Calculated properties

crystal, system, functional, remark, result
gas-phase reaction AlH2(OMe) → AlH2 + OMe, -, ωB97M-V//PBE0-D3(BJ), not checked against measurements, bond dissociation enthalpy at 298 K 483.8 kJ mol⁻¹; Gibbs free energy of reaction at 298 K and 1 bar 439 kJ mol⁻¹; Gibbs free energy of reaction at 500 K and 1 bar 407 kJ mol⁻¹; Gibbs free energy of reaction at 700 K and 1 bar 377 kJ mol⁻¹
gas-phase reaction ReCp(vtms)(CO)2 → ReCp(CO)2 + SiMe3(vinyl), vtms: vinyltrimethylsilane, ωB97M(2)//PBE0-D3(BJ), not checked against measurements, bond dissociation enthalpy at 298 K 239.4 kJ mol⁻¹